LaYSc2O8 in Cm; r2SCAN-L (remark: doubtful: it includes the strain energy of another functional's geometry); energy of formation -3.04 eV/atom
Ru4Mo3W in P-6m2; r²SCAN; energy of formation 0.10 eV/atom
Cu2RhFe in I-4m2; PBEsol; energy of formation 0.05 eV/atom
V2Ta3Hf2C7 in R3m; optB88-vdW (remark: doubtful: it includes the strain energy of another functional's geometry); energy of formation -0.75 eV/atom